Calculated properties

DFT-r2SCAN run on Mg₅(BO₃)₃F (No. 62) finished: computed E_g^dir = 6.47 eV
r2SCAN+rVV10 run on Cs3NaPt2(CN)8·3H2O (C2/c), (010) surface, ending in Pt2C8N6 over 2 N finished: perpendicular relaxation of the outermost platinum atoms away from the slab's central plane = -0.07 Å
r2SCAN+rVV10 run on (112̄0)-oriented NaLa₆OsI₁₂ surface (No. 148), I termination above I finished: surface energy per unit area = 0.20 J/m²
r2SCAN+rVV10 run on LaScSb (I4/mmm), dilute P solute (remark: it replaces Sb) finished: solution energy referenced to the solute chemical potential at saturation = 0.46 eV, volume change = -14.2 Å³ per solute atom
DFT-HSE06 run on chalcopyrite CdSiAs2 (I-42d), (110) surface, ending in As over CdSi, from the bulk band edges finished: ionization energy = 5.31 eV
DFT-r2SCAN run on (010)-oriented orthorhombic magnesium germanium nitride surface, N termination above MgGe, from the bulk band edges finished: ionization energy = 5.93 eV
DFT-r2SCAN run on (101)-oriented LaAu₂Si₂ surface (No. 139), La termination above Au finished: workfunction = 2.15 eV
DFT-r2SCAN run on (111̄)-oriented Sr₃CuIrO₆ surface (No. 15), Sr termination above Sr and 2 O finished: local magnetic moment of the topmost Cu atoms = 0.58 μ_B, local magnetic moment of the topmost Ir atoms = 0.46 μ_B
r2SCAN with HSE06 band edges run on Ba₃As₂P₄O₁₆ (No. 15), K atom occupying a Ba lattice site (K_{Ba}), 8f lattice site located at 0.21, 0.07, 0.77 (remark: further charges may be stable) finished: no-phonon line energy for electron trapping by the defect in charge state 0 = 4.59 eV, relaxation energy for electron capture in charge state 0 = 1.30 eV, average phonon energy for electron capture in charge state 0 = 69 meV, lower bound on the Huang–Rhys factor S for electron capture in charge state 0 = 18.9, classical barrier for electron capture by multiphonon emission at a center of charge 0 = 2.08 eV, emission maximum assuming radiative electron capture by a center of charge 0 = 3.29 eV
r2SCAN+rVV10 with HSE06 band edges run on delta-germanium disulphide, Ga atom occupying a Ge lattice site (Ga_{Ge}), under the most favorable growth conditions for the defect (remark: further charges may be stable) finished: formation energy at the VBM for charge state +3 = 1.48 eV, formation energy at the VBM for charge state +1 = 1.15 eV, formation energy at the VBM for charge state 0 = 1.09 eV, formation energy at the VBM for charge state -1 = 2.06 eV
r2SCAN+U run on (101)-oriented CrMoO₄F surface (No. 129), a half-occupied layer of O termination above a half-occupied layer of F, a half-occupied layer of O and Mo finished: perpendicular relaxation of the outermost oxygen atoms away from the slab's central plane = 0.07 Å
DFT-r2SCAN run on (110)-oriented rocksalt hafnium(IV) carbide surface, a half-occupied layer of HfC termination above HfC finished: perpendicular relaxation of the outermost hafnium atoms away from the slab's central plane = -0.19 Å, perpendicular relaxation of the outermost carbon atoms away from the slab's central plane = -0.16 Å
r2SCAN with HSE06 band edges run on TiSnO₄ (No. 8), Nb atom occupying a Ti lattice site (Nb_{Ti}), site at 0.34 0 0.82, multiplicity 2, Wyckoff letter a (remark: further charges may be stable) finished: luminescence band width at 300 K for capture of a hole by the defect with charge 0 = 0.59 eV
r2SCAN with HSE06 band edges run on KBaYSi₂O₇ (No. 14), Ba on the K site (Ba_{K}) (remark: further charges may be stable) finished: (+1/0) CTL above the VBM = 5.69 eV, (+1/0) CTL below the CBM = 0.80 eV
DFT-r2SCAN run on (010)-oriented Nd₃Ni₂Sn₇ surface (No. 65), 2 Sn termination above Ni finished: workfunction = 4.75 eV
r2SCAN with HSE06 band edges run on YBiO₄ (No. 13), Zr atom occupying an Y lattice site (Zr_{Y}), Δμ from equilibrium with the host's decomposition products (remark: further charges may be stable) finished: formation energy at the VBM for charge state +1 = -1.40 eV